Simulation summary

rhombohedral Ba2PdGa in R3m
functional: rev-vdW-DF2
formation energy: -0.53 eV/atom